First-principles data

Calculations on ordered Ge1.5Si1.5N4 (space group No. 146) (biaxially strained by +0.75% in the (0001) plane) with PET-OMat-S (machine-learned potential) yield a total energy per atom referenced to zero strain of 1.789 meV atom⁻¹ and an average in-plane stress (tensile positive) of 3.589 GPa.